compound; system; theory; remark; O 1s XPS binding energy shift (initial-state approximation) referenced to the mean of all O sites in the defect-free film [eV]; initial-state oxygen 1s core-electron binding energy minus that of the same atom without the defect [eV]
amorphous InGaZnO4 of low density (4.75 g/cm³); "O atom (neighbours Zn at 1.94 Å (which has 4 O), In at 2.05 Å (4 O), In at 2.14 Å (5 O); 2.69 Å from the defect) at an O vacancy holding one H (charge +1; as H on metal; the missing O was bonded to 3 In; nearest metals In at 2.0 Å, In at 2.2 Å, In at 2.3 Å, Ga at 3.2 Å and Zn at 3.6 Å)"; r²SCAN; "not checked against measurements; a learned potential made the glass; without the cell's charged background, about 0.2 eV higher per unit of positive charge; with the core hole its sign may differ"; 0.18; 0.51